Simulation summary

| crystal | space group | system | method | remark | E_surf [J/m²] |
|---|---|---|---|---|---|
| BaGeTeO6 | P312 | (11-22) surface | r2SCAN+rVV10 | - | 1.0 |
| PdCd4(110) slab | Im-3m | same facet, different termination | r2SCAN meta-GGA | - | 0.8 |
| Ba7Fe7F34(001) slab | C2/m | - | r2SCAN meta-GGA | - | 0.6 |
| Hf5CSb3(10-10) slab | P6_3/mcm | - | r2SCAN meta-GGA | - | 1.1 |
| silver metaborate (AgBO2) | Cc | (110) facet | r2SCAN meta-GGA | may be polar | 0.5 |
| Tl4PbTe3(101) slab | I4/mcm | - | r2SCAN+rVV10 | - | 0.4 |
| Zr5Bi(0001) slab | P-62m | - | r2SCAN meta-GGA | - | 1.4 |
| LaPt2Al3(201) slab | C2/m | - | r2SCAN meta-GGA | - | 1.4 |
| Sn4SbSe7(101) slab | Cm | - | RPBE | - | 0.0 |
| Ni4Pt5 | I4/mmm | (110) surface | r2SCAN meta-GGA | - | 2.1 |
| KAg7Ta4Nb4O24(100) slab | I4mm | - | r2SCAN meta-GGA | - | 1.4 |
| CdHf2N3(101) slab | Pnma | - | r2SCAN meta-GGA | - | 1.0 |